First-principles data

At the r²SCAN level, a (100)-oriented monoclinic Ti2NiAs surface (space group P21/m) (d_slab = 9.3 Å) shows an electronic DOS in a window of about ±0.2 eV centered on the Fermi energy of 0.869 states/eV per atom.
According to HISS, the (110) surface of NbW3Mo2 (space group Imma) (4.0 Å film) has an electronic DOS in a window of about ±0.2 eV centered on the Fermi energy of 0.790 states/eV per atom.
According to LDA, the (001) surface of Ti6CoCu5 (space group C2/m) (12.6 Å film) has an electronic DOS in a window of about ±0.2 eV centered on the Fermi energy of 1.400 states/eV per atom, a near-E_F spin polarization of 0.14 % and a largest local magnetic moment (spin contribution) of 0.021 μB.
At the r²SCAN level, the (101) surface of Ti2Ru3Al (space group P4/mmm) (8.6 Å film) shows an electronic DOS in a window of about ±0.2 eV centered on the Fermi energy of 0.455 states/eV per atom.